Computed values

Compound; Space group; Theory; Result
uranium cobalt boride (UCo4B4); #137; r²SCAN; E_form -0.34 eV atom⁻¹
barium gold gallium germanide (BaAuGa2Ge); #99; r²SCAN; "absorption cross section per unit volume of a small sphere in water from 400 to 700 nm 17 μm²/μm³; absorption cross section per unit volume of a small sphere in water from 700 to 1350 nm 5.5 μm²/μm³"
intermetallic Pd3Al2; #194; r²SCAN; "partial DOS of Pd 4d states at E_F per eV and Pd atom 0.12; partial DOS of Al 3p states at E_F per eV and Al atom 0.27"
delta-tungsten carbide; -; r²SCAN; "W 5d orbital occupancy per atom 4.6; band center ε_5d − E_F of occupied W states -3.81 eV; C 2p orbital occupancy per atom 3.3; band center ε_2p − E_F of occupied C states -4.16 eV"